Task: estimate the rev-vdW-DF2 result for NbMoWSSe5 (Cm) ((001) biaxial strain, ε = +2.4%).
Answer: electronic density of states near the Fermi level (within about 0.2 eV) 0.363 states/eV per atom, E_strained − E_unstrained 14.04 meV per atom and mean in-plane stress σ∥ (positive = tensile) 4.603 GPa

Q: What does WC give for Ti3Co2Ga3 (P-62m)?
A: The electronic density of states near the Fermi level (within about 0.2 eV) is 0.542 states/eV per atom.

Q: What does LDA give for CrFe3Te4 (P-43m) (remark: doubtful)?
A: The electronic density of states near the Fermi level (within about 0.2 eV) is 1.554 states/eV per atom, the spin polarization near the Fermi level is -47.71 % and the largest single-site spin moment (m_max) is 2.436 μB.

Q: What does LDA give for Ru2Al3 (I4/mmm) (+1.5% uniaxial strain along [100], other dimensions held) (remark: doubtful: the average over energy may be far from the value at the Fermi level itself, and can even change the other way)?
A: The electronic density of states near the Fermi level (within about 0.2 eV) is 0.261 states/eV per atom.

Task: estimate the vdW-DF2 result for SrAg6As2 (P4/mmm) (external pressure of 3 GPa).
Answer: electronic density of states near the Fermi level (within about 0.2 eV) 0.317 states/eV per atom

Q: What does PBEsol+SOC give for Ag6Co (R-3)?
A: The electronic density of states near the Fermi level (within about 0.2 eV) is 0.671 states/eV per atom, the largest single-site spin moment (m_max) is 1.780 μB and the highest atom-resolved orbital moment mL in absolute value is 0.179 μB.

Q: What does r2SCAN give for CPb3 (Pmmn)?
A: The electronic density of states near the Fermi level (within about 0.2 eV) is 0.436 states/eV per atom.

Task: estimate the LDA result for B2 AuY.
Answer: electronic density of states near the Fermi level (within about 0.2 eV) 0.623 states/eV per atom and avg. Fermi velocity vF 6.048 10⁵ m/s